| formula | symmetry | case | theory | computed band gap [eV] |
|---|---|---|---|---|
| ordered NbWS3.5Se0.5 | #156 | [1-100] axis strained uniaxially by -3% | MS2 | 0.00 |
| ordered In0.5Al0.5P0.5As0.5 | #160 | under biaxial strain of +1% in the (0001) plane | HSE06@PBE | 1.47 |
| LaYAl2O6 | #121 | -3.6% uniaxial deformation along [100], cell otherwise fixed | HSE06@PBE | 5.28 |
| LiC | #71 | biaxially strained by -2.25% in the (100) plane, cell otherwise fixed | PBE0@PBE | 5.41 |